First-principles data

| Compound | Symmetry | Functional | Formation energy [eV/atom] | measured |
|---|---|---|---|---|
| RbHgCl2F | P21/m | r2SCAN+rVV10 | -1.72 | - |
| C4H14Br4N2Pd | P21/c | r2SCAN+rVV10 | -0.37 | - |
| strontium rhodium tin antimonide Sr2Rh4Sn3Sb | P-4m2 | DFT (r2SCAN) | -0.70 | - |
| vanadium chromium silicide V3Cr3Si2 | Pmm2 | DFT (r2SCAN) | -0.39 | - |
| CrF3 | Pm-3m | r2SCAN+U | -3.01 | CrF3 (hexagonal, R-3c): formation enthalpy = -1159 kJ/mol, or -3.0031 eV/atom (298 K) |
| intermetallic NiAu2Ga2 | P21/m | DFT (r2SCAN) | -0.22 | - |
| rubidium vanadium bromide Rb2VBr6 | Immm | r2SCAN+U+rVV10 | -1.40 | - |
| silver telluride Ag5Te4 | P-1 | DFT (r2SCAN) | 0.02 | - |
| NaGa2PaI8 | P2/m | r2SCAN+rVV10 | -0.82 | - |
| In2PoSe2 | I41md | r2SCAN+rVV10 | -0.54 | - |
| AgHg2O2(NO3) | Pnma | r2SCAN+rVV10 | -0.40 | - |
| rubidium potassium vanadium oxide RbK2VO4 | I-42m | DFT (r2SCAN) | -2.33 | - |